Computed values

| crystal | symmetry | system | method | result |
|---|---|---|---|---|
| lead hafnium titanium oxide Pb2HfTiO6 | Imm2 | - | B3LYP | calculated band-gap energy 4.15 eV |
| MgGdIr4 | F-43m | - | WC | N(E) within ~0.2 eV of EF 0.925 states/eV per atom; spin polarization P close to the Fermi level 7.32 %; maximum spin magnetic moment on a single atom 6.946 μB |
| nickel oxide NiO | P4/nmm | at the lattice parameters of SnO | rev-vdW-DF2 | magnetization M 0.55 μ_B/atom |
| Ru-Co compound RuCo | Cm | -4.5% axial strain in the [001] direction | PBEsol | maximum first-shell Co–neighbour separation r_max 2.584 angstrom; mean lateral strain ε_lat 1.169 % |
| hafnium cobalt nickel silicide Hf6CoNi3Si6 | Cm | biaxially strained by +0.75% in the (001) plane | PBEsol | N(E) within ~0.4 eV of EF 0.528 states/eV per atom; E_strained − E_unstrained 1.690 meV atom⁻¹; ⟨σ∥⟩ (tension positive) 2.574 GPa |
| BaSrNb2O6 | Fm-3m | - | LDA | min. optical phonon freq. at Γ (imag. as negative) 68.89 cm-1 |
| lanthanum vanadium oxide LaV5O12 | R-3m | - | PBE+U | lattice parameter a 7.159 angstrom; c-axis lattice parameter 15.79 angstrom |
| strontium cobalt arsenide SrCo2As2 | I4/mmm | - | AM05 | N(E) within ~0.2 eV of EF 0.662 states/eV per atom; spin polarization P close to the Fermi level 13.46 %; maximum spin magnetic moment on a single atom 0.562 μB |
| molybdenum chromium selenide MoCrSe6 | Pm | at p = 4.5 GPa | rVV10 | lattice parameter a 5.551 angstrom; b lattice parameter 6.796 angstrom; c-axis lattice parameter 5.910 angstrom; density 5.298 g/cm³; average nearest-neighbour interatomic distance 2.245 angstrom; shortest Cr–neighbor distance in the first coordination shell 2.153 angstrom |
| thortveitite-type Cd2O7V2 | - | biaxially strained by -1.2% in the (001) plane | HSE06 | calculated band-gap energy 3.92 eV |
| MnFe4 | I4/mmm | +1% biaxial strain in the (001) plane | SCAN | N(E) within ~0.2 eV of EF 0.772 states/eV per atom; spin polarization P close to the Fermi level -53.47 %; maximum spin magnetic moment on a single atom 3.095 μB |
| NbWTe4 | P-6m2 | -3% biaxial strain in the (0001) plane, other dimensions held | LDA | calculated band-gap energy 0.00 eV |